ThRh2B2C (I4/mmm) by r2SCAN => C_abs/V of a small sphere in water (400–700 nm) 13 μm²/μm³, C_abs/V of a small sphere in water (700–1350 nm) 4.5 μm²/μm³